## Ba5As2OSe in Cmc21
r2SCAN+rVV10 results
nearest neighbours (Ba–O): 2.43 Å
nearest neighbours (Ba–Se): 3.20 Å
nearest neighbours (Ba–As): 3.31 Å

## MgZrIr2 in P4/mmm
DFT-r2SCAN results
nearest neighbours (Mg–Ir): 2.77 Å
nearest neighbours (Zr–Ir): 2.77 Å

## Fr2USe4 in I4/mmm
r2SCAN+rVV10 results
nearest neighbours (U–Se): 2.60 Å
nearest neighbours (Fr–Se): 3.73 Å

## Mo2Br8Cl in C2/m
r2SCAN+U+rVV10 results
nearest neighbours (Mo–Br): 2.42 Å
nearest neighbours (Mo–Cl): 2.49 Å

## Cs4Ce3AgS8 in R-3m
r2SCAN+rVV10 results
nearest neighbours (Ce–S): 2.76 Å
nearest neighbours (Ag–S): 2.88 Å
nearest neighbours (Cs–S): 3.42 Å

## AgReCl4 in P-1
r2SCAN+rVV10 results
nearest neighbours (Re–Re): 2.23 Å
nearest neighbours (Re–Cl): 2.32 Å
nearest neighbours (Ag–Cl): 2.67 Å

## EuGd2O4 in Fd-3m
DFT-r2SCAN results
nearest neighbours (Gd–O): 2.33 Å
nearest neighbours (Eu–O): 2.39 Å

## Ti2NbZnN in P4/mmm
DFT-r2SCAN results
nearest neighbours (Ti–N): 2.01 Å
nearest neighbours (Nb–N): 2.17 Å
nearest neighbours (Nb–Zn): 2.85 Å

## Pu2ClF6 in Immm
r2SCAN+U results
nearest neighbours (Pu–F): 2.28 Å
nearest neighbours (Pu–Cl): 2.71 Å

## BiFe2SnO6 in P1
r2SCAN+U results
nearest neighbours (Fe–O): 1.95 Å
nearest neighbours (Sn–O): 2.06 Å
nearest neighbours (Bi–O): 2.30 Å

## MnCo3 in Pmmn
DFT-r2SCAN results
nearest neighbours (Co–Co): 2.31 Å
nearest neighbours (Mn–Co): 2.42 Å

## LaRuGa3 in Pm-3m
DFT-r2SCAN results
nearest neighbours (Ru–Ga): 2.37 Å
nearest neighbours (La–Ga): 3.35 Å

## SrCaMgZn in F-43m
DFT-r2SCAN results
nearest neighbours (Ca–Mg): 3.40 Å
nearest neighbours (Sr–Mg): 3.40 Å
nearest neighbours (Sr–Zn): 3.40 Å

## TbCo5P3 in Pnma
DFT-r2SCAN results
nearest neighbours (Co–P): 2.13 Å
nearest neighbours (Tb–P): 2.78 Å

## Ni5Pt7 in P-1
DFT-r2SCAN results
nearest neighbours (Ni–Pt): 2.56 Å

## Cs3KAg2As2 in Pm
r2SCAN+rVV10 results
nearest neighbours (Ag–As): 2.53 Å
nearest neighbours (K–As): 3.59 Å
nearest neighbours (Cs–As): 3.60 Å
nearest neighbours (Cs–K): 3.63 Å
nearest neighbours (Cs–Cs): 3.73 Å